r2SCAN run on monoclinic HfSrRb2O4 (Pc) finished: total magnetic moment per atom = 0.00 μB/atom
r2SCAN+D4 run on monoclinic lithium tetrachlorogallate (P2_1/c) finished: total magnetic moment per atom = 0.00 μB/atom
r2SCAN run on tetragonal In2Au3Li6Sb (I-4m2) finished: total magnetic moment per atom = 0.00 μB/atom
r2SCAN run on L12 NbZn3 (Pm-3m) finished: total magnetic moment per atom = 0.00 μB/atom
r2SCAN run on cubic La3Ge (Pm-3m) finished: total magnetic moment per atom = 0.00 μB/atom
r2SCAN+U+rVV10 run on tetragonal CrMnRb2Br6 (I4/m) finished: total magnetic moment per atom = 0.00 μB/atom
r2SCAN run on monoclinic double perovskite TaLuSr2O6 finished: total magnetic moment per atom = 0.00 μB/atom
r2SCAN run on cubic dicopper sulfide (Fm-3m) finished: total magnetic moment per atom = 0.00 μB/atom